First-principles data

At the RPBE level, diffusion of the Al self-interstitial along the coincidence interface of RuAl(110) with Ta-terminated WC-type TaN(0001) (6:10 lattice match, 24.7° rotation, strains of 1.6% and -0.5% in TaN) (remark: the same calculation in r2SCAN missed its lab check; an idealized interface; the defect's lowest form includes an antisite, and might come apart) shows a point-defect segregation energy from bulk RuAl (negative if exothermic) of -1.48 eV.

According to RPBE, diffusion of the Al_i defect along the Σ = 5 (210)[001] symmetric tilt CSL boundary in RuAl of the CsCl structure type (remark: not checked against measurements; the defect's lowest form includes an antisite, and might come apart) has a point-defect segregation energy from bulk RuAl (negative if exothermic) of -3.43 eV.